| crystal | space group | case | functional | remark | result |
|---|---|---|---|---|---|
| orthorhombic Y2IrNi | Amm2, no. 38 | (010) surface, t_film = 7.7 Å | r2SCAN+rVV10 | - | surface energy 1.62 J/m2 |
| Cu3V2O8 | P21/c | - | HSE | not the ground state | theoretical gap between filled and empty levels 2.583 eV; largest spin moment on one atom 0.742 μB |
| cubic IrRhZnSn | F-43m, no. 216 | - | r2SCAN+SOC | doubtful: it includes the strain energy of another functional's geometry | formation energy -0.33 eV/atom |
| tetragonal Ta3IrRh2 | P4/mmm, no. 123 | (101) surface, t_film = 8.3 Å | r²SCAN | - | work function 4.35 eV |
| CaYRhGa | Amm2 | - | HSE | doubtful: it includes the strain energy of another functional's geometry | formation energy -0.68 eV/atom |
| tetragonal Fe6CoGe | P4/mmm, no. 123 | Ir dopant on a Co site (Ir_Co), substituted fraction x = 1/4 | GGA-PBEsol | - | density of states within about 0.4 eV of the Fermi level 0.896 states/eV per atom; spin polarisation near the Fermi level -16.02 %; net spin moment of the cell 57.76 μB; largest spin moment on one atom 2.432 μB |
| rhombohedral MgV2ZrO6 | R3, no. 146 | Sn dopant on a vanadium site (Sn_V) (site 1 of 2), substituted fraction x = 1/8 | r²SCAN | - | net spin moment of the cell 15 μB; largest spin moment on one atom 1.920 μB |
| LaSF | P-6m2 | (11-20) surface, 8.2 Å film | HSE12s | - | ionization energy 6.00 eV |
| monoclinic InGa2P3 | C2/m, no. 12 | (100) surface, t_film = 17.9 Å | r2SCAN+D3(BJ) | doubtful: it includes the strain energy of another functional's geometry | surface energy 1.00 J/m2 |
| monoclinic Sb2OSTe | C2/m, no. 12 | - | r2SCAN+D3(BJ) | - | bulk modulus 26 GPa |
| rhombohedral CaPtAl2 | R3m, no. 160 | (11-20) surface, t_film = 10.8 Å | r²SCAN | - | mean distance to the nearest neighbour 2.602 Å; distance between the film's outermost nuclei 9.052 Å; shortest distance between two atoms 2.453 Å |
| tetragonal Nb3Si2 | P4/mbm, no. 127 | Sn dopant on a Si site (Sn_Si), substituted fraction x = 1/12 | r²SCAN | - | lattice constant a 6.782 Å; lattice constant c 3.525 Å; mean distance from the doped site to its 9 nearest neighbours 2.754 Å; change in volume per atom 2.092 % |
| Rb2MnCl6 | Fm-3m | O substituting for Cl, 1 in 24 | vdW-DF-cx | - | net spin moment of the cell 11 μB; largest spin moment on one atom 2.858 μB |
| monoclinic Hf2ZrS4Se2 | Cm, no. 8 | - | MGGAC | - | hole mass (harmonic mean over directions) 0.388 m_e |
| tetragonal ZrCuGe | P4/nmm, no. 129 | Ag dopant on a Cu site (Ag_Cu), substituted fraction x = 1/8 | HSE | - | substitution energy 0.69 eV |
| Pd6Au5Al | Immm | (001) surface, 12.4 Å film | MACE-MPA-0 (machine-learned potential) | - | surface energy 1.07 J/m2 |
| tetragonal Mg2AuAg | P4/mmm, no. 123 | Cd dopant on a Mg site (Cd_Mg), substituted fraction x = 1/16 | PET-OMat-S (machine-learned potential) | - | substitution energy 0.52 eV |
| La4Ni8AgAuSb6 | I-42m | - | GGA-PBEsol | - | formation energy -0.67 eV/atom |
| orthorhombic V2Ru2Ga | Cmcm, no. 63 | (010) surface, t_film = 10.6 Å | WC | - | density of states within about 0.2 eV of the Fermi level 1.062 states/eV per atom |
| monoclinic ordered PbHf2.5Zr0.5O7 | Pm, no. 6 | - | r²SCAN | - | mean distance from Zr to its 6 nearest neighbours 2.125 Å; mean distance from Hf to its 6 nearest neighbours 2.088 Å |
| cubic Ra2ScPtO6 | Fm-3m, no. 225 | neutral O vacancy defect (Vac_O), periodic cell with 40 atoms | MGGAC | - | density of states within about 0.4 eV of the Fermi level 0.501 states/eV per atom |
| Li3RhH4 | Cmcm | - | GW (G0W0@PBEsol) | - | theoretical widest gap near the Fermi level 0.404 eV; theoretical gap between filled and empty levels 0.404 eV |
| TiAuZn2 | Fm-3m | (110) surface, 8.7 Å film | r²SCAN | - | surface energy 1.21 J/m2 |
| ThSiSe | I4/mmm | neutral Se-on-Si antisite, 30-atom cell, from the pure elements | GGA-PBEsol | doubtful | formation energy -1.42 eV |
| monoclinic Cs2CaSe2 | C2/c, no. 15 | S dopant on a Se site (S_Se), substituted fraction x = 1/12 | vdW-DF2 | - | theoretical widest gap near the Fermi level 1.962 eV; theoretical gap between filled and empty levels 1.962 eV |
| cubic Ag4TeO4S | P213, no. 198 | Mn dopant on an Ag site (Mn_Ag) (6-fold site), substituted fraction x = 1/16 | HSE | - | substitution energy -0.95 eV |
| orthorhombic VNbO4 | Pmma, no. 51 | Hf dopant on a Nb site (Hf_Nb), substituted fraction x = 1/4 | PBE0 | - | theoretical gap between filled and empty levels 2.749 eV; net spin moment of the cell 7 μB; largest spin moment on one atom 1.549 μB |
| K2CdSbH | P21/m | (010) surface, 4.8 Å film | r²SCAN | - | electron affinity 1.26 eV |
| scheelite-type barium tungstate | I41/a, no. 88 | Ti dopant on a W site (Ti_W), substituted fraction x = 1/8 | r2SCANh | - | theoretical widest gap near the Fermi level 4.224 eV; theoretical gap between filled and empty levels 0.000 eV; net spin moment of the cell 2 μB; largest spin moment on one atom 0.469 μB |
| L12 NbRu3 | - | Ag dopant on a Ru site (Ag_Ru), substituted fraction x = 1/24 | r²SCAN | - | substitution energy 0.86 eV |
| monoclinic Mg2Cd4S3Se3 | P2/m, no. 10 | neutral Mg vacancy defect (Vac_Mg), periodic cell with 24 atoms | r²SCAN | - | mean outward shift of the defect site's first shell of neighbours 0.093 Å; largest shift of a host atom 0.267 Å |
| La2BiO2 | I4/mmm | H substituting for O, 1 in 10 | r²SCAN | - | lattice constant a 4.082 Å; lattice constant c 13.98 Å; mean distance from the doped site to its 4 nearest neighbours 2.483 Å; change in volume per atom -1.551 % |